Calculated properties

C4H10Cl2N10Zn (No. 15) (pressure: 12 GPa) was studied in HSE06 hybrid DFT, where its me* equals 3.71 m0.
Within rev-vdW-DF2, GeP (No. 166) (in the SiP lattice) is found to have a density of states within about 0.2 eV of the Fermi energy of 0.074 states/eV per atom, a polycrystalline shear modulus in the Voigt-Reuss-Hill approximation of 37.32 GPa, a VRH Young's modulus of 91.31 GPa, a C11 of 172.2 GPa, a C12 of 46.23 GPa and a C13 of 17.37 GPa.
Within AK13, ordered K0.5Li0.5NbSe3 (No. 146) (remark: doubtful) is found to have an average electronic part of the relative permittivity of 8.729 and a direction-averaged n(0) of 2.954.
SnFe5 (No. 123) was studied in GGA-PBEsol (remark: without LO-TO splitting), where its top zone-centre optical mode equals 300 cm^-1.
HgPbBaO2I2 (No. 8) was studied in evGW@r2SCAN, where its computed Eg equals 4.16 eV.
Within BEEF-vdW, Co2Y2Mg3 (No. 65) is found to have a density of states within about 0.2 eV of the Fermi energy of 0.760 states/eV per atom.
Within PBE0, AlO (No. 44) (ε_biax = -3% in the (010) plane, all other strains zero) is found to have a computed Eg of 3.67 eV.
Within r2SCAN meta-GGA, Cd5SnSe3TeS2 (No. 8) (+1.5% [010]/[100] shear strain) is found to have a mean distance to the closest neighbouring atom of 2.785 Å, a smallest first-neighbour distance of tin of 2.830 Å and a d_max from Sn to its first coordination shell of 2.968 Å.